W-site Nb next to a Se-site F in an unsupported 2H-WSe$_2$ monolayer / r2SCAN+rVV10 with spin–orbit coupling (remark: such values missed their lab check) / acceptor level (0/-1) above E$_v$ 1.44 eV / acceptor level (0/-1) below E$_c$ -0.03 eV / vacuum-referenced (0/-1) charge transition level -3.65 eV
reaction Cu(CH3CH(CH2)CH3)* → Cu(CH3C(CH2)CH3)* + H* on Al/Cu-terminated η2-CuAl(001) (axes b < c < a) / r2SCAN+rVV10//rev-vdW-DF2 (remark: this method puts whole depositions too far uphill) / energy change of the surface reaction, each species adsorbed on its own 0.49 eV
clean Rh(111) surface, band of the antisymmetric C-H stretch of CH3 bonded to C (mixed with the symmetric C-H stretch of CH2 bonded to C and Rh; the 2nd highest in wavenumber of 3 such; one mode per cell) at the reacting site after the step ZnEt2 → ZnEt* + Et*, 1.0 nm² per periodic cell / rev-vdW-DF2 (remark: not checked against measurements; the product may have lower forms) / IR intensity per cell with the field normal to the surface 5.9 km/mol
SiHCl3 adsorbed on Si-terminated CoSi2(111) precovered with 0.7 iPr-dad per nm², 1.49 nm² cell, iPr-dad: 1,4-diisopropyl-1,4-diazabutadiene / optB88-vdW//rev-vdW-DF2 (remark: the same calculation in rev-vdW-DF2 missed its lab check on clean surfaces; the clean surface's cell may differ in width) / ΔE$_{ads}$ relative to the clean surface (positive = weaker adsorption) -0.14 eV
decomposition AlH(CH$_3$)Cl* → AlHCl* + CH$_3$* on θ-CuAl$_2$(101) with Al/Cu termination / rev-vdW-DF2 (remark: this method missed its lab check) / transition-state energy relative to the adsorbed reactant 0.56 eV / apparent activation barrier, referenced to the gas-phase reactant -0.90 eV
reaction SiCl4* → SiCl3* + Cl* on Si-terminated IrSi(011) (axes b < a < c) precovered with 3.8 PF3 per nm², slab cell with a surface area of 1.57 nm² / harmonic transition-state theory on r2SCAN+rVV10//rev-vdW-DF2 (remark: the same calculation in rev-vdW-DF2 missed its lab check on clean surfaces' barriers; may be too fast, as any rise to the separated fragments isn't counted) / log10 k$_{fwd}$ (s⁻¹) at 200 °C -4.0 / log10 k$_{fwd}$ (s⁻¹) at 300 °C -1.2 / log10 k$_{fwd}$ (s⁻¹) at 400 °C 0.8 / log10 γ (reaction probability per gas-phase collision with the surface, no blocking by the layer, 300 °C) -13.0
4H-SiC(0001), with one H on each top Si atom, etch step (*C)2SiF2 + HF(g) + H2O(g) → (*C)SiF3 + *CH + H2O(g) (HF breaking the Si-C back bond, with H2O as the proton's relay; once the site has reacted with 1 HF), 0.98 nm² cell / HSE06-D3(BJ)//r2SCAN+rVV10 (remark: not checked against measurements; on the hexagonally stacked one of this polytype's two terraces) / reaction energy E$_{rxn}$ (separated reactants to separated products, best of the sites sampled) -0.77 eV
amorphous SiO2 with 4.1 OH per nm², gain peak (mostly the antisymmetric C-H stretch of CH3 bonded to C) in the infrared difference spectrum (after less before, reacting groups only, field normal to the surface, 20 cm-1 line width) of the step O-H* + (O)2Hf(NEtMe)2* → (O)3Hf(NEtMe)* + HNEtMe (earlier: Hf(NEtMe)4 binds at O-H and loses NEtMe as HNEtMe, then the grafted group loses NEtMe as HNEtMe to another O-H), 1.5 nm² cell / r2SCAN+rVV10 (remark: not checked against measurements; one small patch, and a learned potential made the glass; the product may have lower forms) / per-cell gain in infrared absorption intensity, given as that of one equally tall line 14 km/mol